Calculated properties

With r2SCAN, we obtain for NiPt3Si8 (Pm-3m) (+2.4% biaxial strain in the (110) plane, other dimensions held) (remark: doubtful) an energy relative to the unstrained cell of 17.43 meV/atom. Calculations on monoclinic Pt3S3TeSe2 (Cm) (under biaxial strain of -1.6% in the (001) plane) with HSE06 yield a computed band gap of 0.00 eV. With HSEsol, we obtain for orthorhombic intermetallic Co5Ni3Pt2 (Amm2) (shear strain of +4.5% between the [010] and [001] directions) a computed band gap of 0.00 eV. With r2SCAN+rVV10, we obtain for trigonal Pt2SnS2Se4 (P3m1) a density of states within about 0.2 eV of the Fermi level of 0.095 states/eV per atom.